Computed values

CaSnN2 (R-3m)
functional: DFT-r2SCAN
high-frequency dielectric constant ε$_∞$ (r2SCAN): 6.68